- a free-standing (-101) film of 8 cation layers cut from monoclinic (P21/c) Hf0.5Zr0.5O2, Hf and Zr in alternate planes, with 1 × (O replaced by 2 F) on each face per 35 Å² cell: r²SCAN+rVV10 (remark: not checked against measurements; the k-mesh can miss a band edge) average bulk-based EA of the two surfaces 4.39 eV
- unsupported 6-cation-layer (010) slab cleaved from ferroelectric o-HfO₂ (Pca21), polar axis c, with 2 NH3 taken up on each face per 26 Å² cell: HSE06 on r²SCAN+rVV10 geometries (remark: not checked against measurements; sensitive to the arrangement of H; the k-mesh can miss a band edge) average bulk-based EA of the two surfaces -0.18 eV
- isolated slab with 16 metal-atom layers built from bulk P21/c ZrO₂ in the (1̄01) orientation, bare: one-shot HSE06 on r²SCAN+rVV10 orbitals and geometries (remark: not checked against measurements; the k-mesh can miss a band edge) average bulk-based EA of the two surfaces 1.98 eV